Task: estimate the optB86b-vdW result for a neutral Ta vacancy in Hf2TiTaN [P4/mmm] (40-atom cell).
Answer: N(E) within ~0.4 eV of EF 0.782 states/eV per atom

Task: estimate the HSE06 result for a neutral vacant Hf site (site 1 of 2) in rhombohedral CHf2Sn [R3m, no. 160] (calculated in a cell of 28 atoms).
Answer: N(E) within ~0.4 eV of EF 0.279 states/eV per atom

Q: What does r2SCAN+rVV10 give for Sc replacing Ta (next to 3 Au, 1 Ta and 12 V) in trigonal AuTa3V8 [P3m1, no. 156] (16.7% Sc-doped)?
A: The N(E) within ~0.4 eV of EF is 0.948 states/eV per atom.

Task: estimate the r²SCAN result for a neutral vacant O site (site 3 of 5) in triclinic Fe9O10 [P-1, no. 2] (calculated in a cell of 38 atoms) (remark: not the ground state).
Answer: N(E) within ~0.4 eV of EF 0.348 states/eV per atom, DOS spin polarization near EF -98.76 %, net spin magnetization integrated over the cell 74 Bohr magnetons and max. atomic spin moment ms 3.788 Bohr magnetons

Task: estimate the HSE06 result for Sr replacing Ba in tetragonal AuBa2Sb [P4/mmm, no. 123] (25% Sr-doped).
Answer: N(E) within ~0.4 eV of EF 0.288 states/eV per atom

Task: estimate the r²SCAN result for a neutral Mg vacancy in MgVCo2 [P4/mmm] (32-atom cell) (remark: doubtful).
Answer: N(E) within ~0.4 eV of EF 0.610 states/eV per atom, DOS spin polarization near EF 15.22 %, net spin magnetization integrated over the cell 10.16 Bohr magnetons and max. atomic spin moment ms 1.117 Bohr magnetons

Task: estimate the r²SCAN result for Hg replacing Zn in hexagonal GaHf4N2Zn [P-6m2, no. 187] (site fraction 1/4).
Answer: N(E) within ~0.4 eV of EF 0.291 states/eV per atom

Task: estimate the r2SCAN-L result for tetragonal Cr4Mo5 [I4/mmm, no. 139].
Answer: N(E) within ~0.4 eV of EF 0.793 states/eV per atom

Task: estimate the rev-vdW-DF2 result for Ca replacing Sr in monoclinic Pd3Sr2 [C2/c, no. 15] (site fraction 1/12).
Answer: N(E) within ~0.4 eV of EF 0.344 states/eV per atom

Q: What does r²SCAN give for trigonal AgS6Ti3 [P-31c, no. 163]?
A: The N(E) within ~0.4 eV of EF is 0.460 states/eV per atom.

Task: estimate the HSE06 result for tetragonal Ag8IrPt23 [P4/mmm, no. 123].
Answer: N(E) within ~0.4 eV of EF 0.605 states/eV per atom

Q: What does vdW-DF-C09 give for a neutral vacant O site (4-fold site) in orthorhombic O4WY [Cmmm, no. 65] (calculated in a cell of 24 atoms)?
A: The N(E) within ~0.4 eV of EF is 0.203 states/eV per atom.

Task: estimate the optB86b-vdW result for Ti replacing Ta in trigonal ReSiTa [P31m, no. 157] (site fraction 1/9).
Answer: N(E) within ~0.4 eV of EF 0.572 states/eV per atom

Q: What does r²SCAN give for Mn replacing Ge in tetragonal GeHf2 [I4/mcm, no. 140] (site fraction 1/8)?
A: The N(E) within ~0.4 eV of EF is 0.608 states/eV per atom, the DOS spin polarization near EF is -3.90 %, the net spin magnetization integrated over the cell is 3.399 Bohr magnetons and the max. atomic spin moment ms is 2.970 Bohr magnetons.

Task: estimate the PBEsol result for a neutral In-on-Ag antisite in tetragonal AgIn2Sn2 [I4mm, no. 107] (calculated in a cell of 25 atoms).
Answer: N(E) within ~0.4 eV of EF 0.485 states/eV per atom

Task: estimate the HSE06 result for Mo replacing Si in L12 Ni3Si (site fraction 1/8).
Answer: N(E) within ~0.4 eV of EF 0.292 states/eV per atom

Q: What does SCAN+rVV10 give for monoclinic Nb2Se4Ta3 [Cm, no. 8]?
A: The N(E) within ~0.4 eV of EF is 0.489 states/eV per atom.

Task: estimate the SG4 result for tetragonal Ni5Sn7 [I4mm, no. 107].
Answer: N(E) within ~0.4 eV of EF 0.445 states/eV per atom

Task: estimate the v2-sregTM result for monoclinic Se8V3W [Cm, no. 8].
Answer: N(E) within ~0.4 eV of EF 0.414 states/eV per atom, DOS spin polarization near EF 3.32 % and max. atomic spin moment ms 0.911 Bohr magnetons

Q: What does mTASK give for tetragonal Au2Pt [I4/mmm, no. 139]?
A: The N(E) within ~0.4 eV of EF is 0.398 states/eV per atom.

Q: What does r²SCAN give for Ag replacing Pt (site 2 of 4) in tetragonal Pt9SnZn2 [P4/mmm, no. 123] (site fraction 1/18)?
A: The N(E) within ~0.4 eV of EF is 0.639 states/eV per atom.

Task: estimate the HSE12 result for orthorhombic HfMgPd2 [Cmmm, no. 65].
Answer: N(E) within ~0.4 eV of EF 0.403 states/eV per atom

Q: What does r²SCAN give for Nb2MnRu3 [P4/mmm]?
A: The N(E) within ~0.4 eV of EF is 0.539 states/eV per atom, the DOS spin polarization near EF is 8.14 % and the max. atomic spin moment ms is 3.993 Bohr magnetons.

Task: estimate the r2SCAN-L result for Ge replacing As (site 2 of 3) in tetragonal As4Cu3MgSr2 [P-4m2, no. 115] (site fraction 1/16).
Answer: N(E) within ~0.4 eV of EF 0.186 states/eV per atom